Computed values

## Ge(110), with one H on each top Ge atom, etch step (*Ge)(*GeH)2GeH + H2O(g) + H2O(g) → (*Ge)(*GeH)GeH(OH) + *GeH2 + H2O(g) (H2O breaking the Ge-Ge chain bond, with a second H2O as the proton's relay), 1.36 nm² cell
r2SCAN+rVV10 results
Ge–O distance of the newly created bond at the product geometry: 1.80 Å
Ge–H distance of the newly created bond at the product geometry: 1.53 Å

## Si0.5Ge0.5(100)-(2×1), with one H on each dimer atom, etch step (*Ge)2(*SiH)GeH + H2O2(g) → (*Ge)2GeH(OH) + *SiH(OH) (H2O2 breaking the Ge-Si dimer bond), 1.22 nm² cell
r2SCAN+rVV10 results
remark: one random arrangement of the alloy
equilibrium length of the newly formed Ge-O bond in the optimized product structure: 1.83 Å
equilibrium length of the newly formed Si-O bond in the optimized product structure: 1.63 Å